Simulation summary

Task: estimate the r²SCAN result for CoFe8 (No. 139).
Answer: crystal elongation from the Wulff construction 1, Wulff shape flatness 1.01, ⟨γ⟩_Wulff 2.62 J/m², ΔE_f (5 nm particle) 0.177 eV per atom and degree of sphericity of the equilibrium crystal habit 0.97

Q: What does r²SCAN give for Na2Ni2C12O12·2H2O (No. 14)?
A: The crystal elongation from the Wulff construction is 1.38, the Wulff shape flatness is 1.591, the percentage area of the main crystallographic form in the equilibrium habit is 35 %, the ⟨γ⟩_Wulff is 0.40 J/m², the ΔE_f (5 nm particle) is -0.951 eV per atom and the degree of sphericity of the equilibrium crystal habit is 0.84.

Task: estimate the r²SCAN result for Y2Co3Ga9 (Cmcm).
Answer: crystal elongation from the Wulff construction 1.06, Wulff shape flatness 1.01, percentage area of the main crystallographic form in the equilibrium habit 19 %, ⟨γ⟩_Wulff 1.418 J/m², ΔE_f (5 nm particle) -0.286 eV per atom and degree of sphericity of the equilibrium crystal habit 0.96

Task: estimate the r²SCAN result for MnP-type PtSi.
Answer: crystal elongation from the Wulff construction 1.07, Wulff shape flatness 1.12, percentage area of the main crystallographic form in the equilibrium habit 25 %, ⟨γ⟩_Wulff 1.341 J/m², ΔE_f (5 nm particle) -0.530 eV per atom and degree of sphericity of the equilibrium crystal habit 0.95

Q: What does r2SCAN+rVV10 give for Bi2Ho5Ni (No. 62)?
A: The crystal elongation from the Wulff construction is 1.03, the Wulff shape flatness is 1.147, the percentage area of the main crystallographic form in the equilibrium habit is 23 %, the ⟨γ⟩_Wulff is 1.13 J/m², the ΔE_f (5 nm particle) is -0.476 eV per atom and the degree of sphericity of the equilibrium crystal habit is 0.96.

Q: What does r²SCAN give for AgCu7 (No. 47)?
A: The crystal elongation from the Wulff construction is 1.03, the Wulff shape flatness is 1.05, the percentage area of the main crystallographic form in the equilibrium habit is 28 %, the ⟨γ⟩_Wulff is 1.468 J/m², the ΔE_f (5 nm particle) is 0.193 eV per atom and the degree of sphericity of the equilibrium crystal habit is 0.94.

Task: estimate the r2SCAN+rVV10 result for CaY (No. 166).
Answer: crystal elongation from the Wulff construction 1, Wulff shape flatness 1.16, percentage area of the main crystallographic form in the equilibrium habit 36 %, ⟨γ⟩_Wulff 0.757 J/m², ΔE_f (5 nm particle) 0.273 eV per atom and degree of sphericity of the equilibrium crystal habit 0.93

Task: estimate the r²SCAN result for Ba6Cd2In (No. 69).
Answer: crystal elongation from the Wulff construction 1.03, Wulff shape flatness 1.544, percentage area of the main crystallographic form in the equilibrium habit 38 %, ⟨γ⟩_Wulff 0.34 J/m², ΔE_f (5 nm particle) -0.176 eV per atom and degree of sphericity of the equilibrium crystal habit 0.86

Q: What does r²SCAN give for Sc3Ge4 (Cmcm)?
A: The crystal elongation from the Wulff construction is 1.02, the Wulff shape flatness is 1, the percentage area of the main crystallographic form in the equilibrium habit is 23 %, the ⟨γ⟩_Wulff is 1.047 J/m², the ΔE_f (5 nm particle) is -0.584 eV per atom and the degree of sphericity of the equilibrium crystal habit is 0.95.

Q: What does r²SCAN give for Gd2OsRe3 (No. 194)?
A: The crystal elongation from the Wulff construction is 1.05, the Wulff shape flatness is 1, the percentage area of the main crystallographic form in the equilibrium habit is 41 %, the ⟨γ⟩_Wulff is 2.111 J/m², the ΔE_f (5 nm particle) is 0.134 eV per atom and the degree of sphericity of the equilibrium crystal habit is 0.96.

Task: estimate the r2SCAN+rVV10 result for SrPtIn6 (P4/mmm).
Answer: crystal elongation from the Wulff construction 1, Wulff shape flatness 1.17, percentage area of the main crystallographic form in the equilibrium habit 38 %, ⟨γ⟩_Wulff 0.82 J/m², ΔE_f (5 nm particle) -0.306 eV per atom and degree of sphericity of the equilibrium crystal habit 0.95

Q: What does r2SCAN+rVV10 give for LaRuAl4Ge2 (P4/mmm)?
A: The crystal elongation from the Wulff construction is 1, the Wulff shape flatness is 1.346, the percentage area of the main crystallographic form in the equilibrium habit is 60 %, the ⟨γ⟩_Wulff is 1.23 J/m², the ΔE_f (5 nm particle) is -0.411 eV per atom and the degree of sphericity of the equilibrium crystal habit is 0.93.